Computed values

## hafnium zirconate in Pc, No. 7, Sc–Ta defect pair (Sc_Hf–Ta_Hf), ordered alloy, lowest-energy configuration for each charge state
r2SCAN meta-GGA results
remark: not checked against measurements
ΔV_rel (q = -1, EF = EV): -0.6 Å³
relaxation volume in charge state -1 with the Fermi level at the conduction band minimum: -2.7 Å³

## the gas-phase oxidative addition Ir(Me-amd)(CO)2 + Si2H6 → Ir(Me-amd)(SiH3)2(CO)2, Me-amd: N,N'-dimethylacetamidinate
PBE0-D3(BJ)//ωB97X-D3(BJ) results
remark: the same calculation in ωB97M-V missed its lab check on activation energies
enthalpy of the singlet transition state relative to the separated reactants at 298 K: 31.9 kJ mol⁻¹

## diffusion of the interstitial C along the coincidence interface of RuAl(110) with Ti-terminated TiN(111), matched at 13:21 surface cells, rotated by 11.3°, TiN strained by 1.7% and -1.2%
GGA-PBEsol results
remark: the same calculation in r2SCAN missed its lab check; an idealized interface
migration activation energy Ea,m parallel to [001]: 2.40 eV
migration activation energy Ea,m parallel to [1-10]: 2.40 eV
lowest-direction migration energy relative to bulk: 0.68 eV
migration barrier in the easiest direction minus the bulk's, plus the segregation energy: -1.05 eV

## amorphous HfO2 with 6.7 OH per nm², band of the bend of OH bonded to Hf (one mode per cell) at the reacting site before the step O-H* + HfCl4 → O-HfCl3* + HCl, 1.2 nm² cell
rev-vdW-DF2 results
remark: not checked against measurements; one small patch, and a learned potential made the glass
IR band intensity per simulation cell (electric field along the surface normal): 9.7 km/mol

## bulk diffusion of oxygen in bcc molybdenum
r2SCAN meta-GGA results
remark: this method missed its lab check; the path in the bulk is nearly flat, and its top is unsure
activation enthalpy of diffusion, including any defect formation enthalpy: 0.02 eV

## amorphous oxide with a metal composition of In:Ga:Zn = 1:3:2, O atom (bonded to 1 Ga and 3 Zn; 2.58 Å from the defect) at interstitial H (charge -1; as H on metal; nearest metals Zn at 1.7 Å, Zn at 1.7 Å, Ga at 2.6 Å, Ga at 3.0 Å and Zn at 3.6 Å)
LAK on r²SCAN geometries results
remark: such values missed their lab check; a learned potential made the glass; usually not the lowest form at this charge
¹⁷O C_Q: 2.46 MHz

## Ru(CH2CHCHCH2)(PhEt) adsorbed on Ru(10-15) precovered with 5.9 O per nm², 1.69 nm² cell, PhEt: ethylbenzene
rev-vdW-DF2 results
remark: this method missed its lab check on clean surfaces; the layer rearranges into a higher form than its reference, and a lower one may exist; the search may have missed a lower arrangement of the layer
ΔE_ads (negative for stable adsorption): -2.95 eV
ΔE_ads relative to the clean surface (positive = weaker adsorption): 1.57 eV

## amorphous oxide with a metal composition of In:Ga:Zn = 1:3:6, O atom (neighbours Ga at 1.84 Å (which has 4 O), Zn at 1.95 Å (4 O), Zn at 1.97 Å (5 O), Zn at 2.35 Å (5 O)), undefected host, quenched structure no. 5, broadening width 1 eV, energies corrected to reproduce the experimental peak in ZnO
r²SCAN with half a core hole results
remark: such values missed their lab check; a learned potential made the glass
O K-edge absorption threshold (taken at a cross-section of 0.25 Mb): 532.67 eV
O K-edge XAS centroid (528–548 eV): 538.76 eV
X-ray absorption peak energy Ep (O K edge, 1st of 3 peaks): 536.1 eV
O K-edge absorption peak energy (2nd of 3 peaks): 542.4 eV
photon energy at the 3rd of 3 O K-edge absorption maxima: 545.8 eV

## 4H-SiC in P63mc, Mg on Si's site next to P on C's site, 4H polytype, charge 0, spin 1/2, on the quasi-cubic site of C and the quasi-cubic site of Si, about Cs symmetry, nucleus: Si with 3 C at 1.86 to 1.88 Å and 1 P at 2.15 Å, 5.21 Å from the atom with the most spin
r²SCAN on HSE06 geometries results
spin-up minus spin-down electron count in the atom's Voronoi cell: 0.012 electrons

## amorphous Al2O3 between Mo(110) electrodes, Al atom (bonded to 4 O at 1.75 to 1.82 Å; 3.1 Å into the amorphous Al2O3 from the electrode's outer plane) in a stack
r²SCAN ΔSCF results
remark: atoms' shifts narrowly missed their lab check; one small model of the interface; the stack has a lower, rebuilt form; the shift's zero is unsure by a few tenths of an eV; the frozen core made Al's shifts 12% off in test molecules
Al 2p peak shift toward higher binding energy from the average position in a-Al2O3 at 3 to 5.5 Å from the metal surface: 0.03 eV

## amorphous InZnO_x (In/Zn = 1/5), Zn atom (bonded to 5 O; to 4 O without the defect; 3.72 Å from the defect) at an O vacancy holding one H (charge -1; as H on metal; the missing O was bonded to 2 In and 2 Zn; nearest metals Zn at 1.8 Å, In at 2.3 Å, In at 2.4 Å, Zn at 2.7 Å and Zn at 3.6 Å)
r2SCAN meta-GGA results
remark: such values missed their lab check; a learned potential made the glass; it may ionize in a larger cell; metals trap two of the electrons, and in HSE06 such forms are almost never as stable as charge +1
nuclear quadrupole coupling constant C_Q of ⁶⁷Zn: 10.5 MHz
electric-field-gradient (EFG) asymmetry η: 0.40

## sphalerite-type AlN with Li and Hf occupying 4.17% and 8.33% of the cation sublattice, respectively, relaxed lattice parameters and positions (zero stress), one Al42Hf4Li2N48 SQS, no configurational averaging
DFT-LDA results
remark: not checked against measurements
unit-cell parameter a: 4.396 Å